compound & space group & theory & result \\
\hline
ZnHgTe2 & #8 & r2SCAN + SOC & valence spin splitting 0.00 meV; valence spin splitting coefficient α 0.34 eV Å; conduction spin splitting 0.00 meV; conduction spin splitting coefficient α 0.20 eV Å \\
Cs2NaTlAs2 & Ibam & r2SCAN + SOC & valence spin splitting 0.00 meV; valence spin splitting coefficient α 0.00 eV Å; conduction spin splitting 0.00 meV; conduction spin splitting coefficient α 0.00 eV Å \\
C12H26Cl2N2O2 & #2 & r2SCAN + SOC & valence spin splitting 0.00 meV; valence spin splitting coefficient α 0.00 eV Å; conduction spin splitting 0.00 meV; conduction spin splitting coefficient α 0.00 eV Å \\
Sb2Te5 & #12 & r2SCAN + SOC & valence spin splitting 0.00 meV; valence spin splitting coefficient α 0.00 eV Å; conduction spin splitting 0.00 meV; conduction spin splitting coefficient α 0.00 eV Å \\
C21H16FN & #2 & r2SCAN + SOC & valence spin splitting 0.00 meV; valence spin splitting coefficient α 0.00 eV Å; conduction spin splitting 0.00 meV; conduction spin splitting coefficient α 0.00 eV Å \\
Nb3BiO9 & #11 & r2SCAN + SOC & valence spin splitting 0.00 meV; valence spin splitting coefficient α 0.00 eV Å; conduction spin splitting 0.00 meV; conduction spin splitting coefficient α 0.00 eV Å \\
VCu2AgSe4 & #111 & r2SCAN + SOC & valence spin splitting 0.00 meV; conduction spin splitting 0.00 meV \\
KCaLaH6 & P-6 & r2SCAN + SOC & valence spin splitting 47 meV; conduction spin splitting 25 meV \\
wulfenite (MoPbO4) & - & r2SCAN + SOC & valence spin splitting 0.00 meV; valence spin splitting coefficient α 0.00 eV Å; conduction spin splitting 0.00 meV; conduction spin splitting coefficient α 0.00 eV Å \\
TiAl4O8 & #12 & r2SCAN + SOC & valence spin splitting 0.00 meV; valence spin splitting coefficient α 0.00 eV Å; conduction spin splitting 0.00 meV; conduction spin splitting coefficient α 0.00 eV Å \\
C4H8N2OS & #14 & r2SCAN + SOC & valence spin splitting 0.00 meV; valence spin splitting coefficient α 0.00 eV Å; conduction spin splitting 0.00 meV; conduction spin splitting coefficient α 0.00 eV Å \\
RbSiSe3 & P-1 & r2SCAN + SOC & valence spin splitting 0.00 meV; valence spin splitting coefficient α 0.00 eV Å; conduction spin splitting 0.00 meV; conduction spin splitting coefficient α 0.00 eV Å \\
HgCu2GeSe2S2 & #5 & r2SCAN + SOC & valence spin splitting 12 meV; valence spin splitting coefficient α 0.74 eV Å; conduction spin splitting 1 meV; conduction spin splitting coefficient α 0.37 eV Å \\
TlPbO2Br & P21/m & r2SCAN + SOC & valence spin splitting 0.00 meV; valence spin splitting coefficient α 0.00 eV Å; conduction spin splitting 0.00 meV; conduction spin splitting coefficient α 0.00 eV Å \\
CuRb3Si4 & #59 & r2SCAN + SOC & valence spin splitting 0.00 meV; valence spin splitting coefficient α 0.00 eV Å; conduction spin splitting 0.00 meV; conduction spin splitting coefficient α 0.00 eV Å \\
CaGeSe2 & #26 & r2SCAN + SOC & valence spin splitting 20 meV; conduction spin splitting 21 meV \\
KY(SO4)2 & P-3 & r2SCAN + SOC & valence spin splitting 0.00 meV; valence spin splitting coefficient α 0.00 eV Å; conduction spin splitting 0.00 meV; conduction spin splitting coefficient α 0.00 eV Å \\
BaPb2B2O6 & #147 & r2SCAN + SOC & valence spin splitting 0.00 meV; valence spin splitting coefficient α 0.00 eV Å; conduction spin splitting 0.00 meV; conduction spin splitting coefficient α 0.00 eV Å \\
LiAl5Se8 & P-42m & r2SCAN + SOC & valence spin splitting 0.00 meV; conduction spin splitting 0.00 meV \\
C3H9N9O2 & #4 & r2SCAN + SOC & valence spin splitting 0.00 meV; conduction spin splitting 0.00 meV \\
Nb2TeO8 & #12 & r2SCAN + SOC & valence spin splitting 0.00 meV; valence spin splitting coefficient α 0.00 eV Å; conduction spin splitting 0.00 meV; conduction spin splitting coefficient α 0.00 eV Å \\
orthorhombic ZnCu2SiSe4 & - & r2SCAN + SOC & valence spin splitting 0.00 meV; valence spin splitting coefficient α 0.06 eV Å; conduction spin splitting 0.00 meV; conduction spin splitting coefficient α 0.07 eV Å \\
HgCaLi2Cl6 & #146 & r2SCAN + SOC & valence spin splitting 3 meV; conduction spin splitting 0.00 meV \\
Rh3PdK3O8 & #166 & r2SCAN + SOC & valence spin splitting 0.00 meV; valence spin splitting coefficient α 0.00 eV Å; conduction spin splitting 0.00 meV; conduction spin splitting coefficient α 0.00 eV Å \\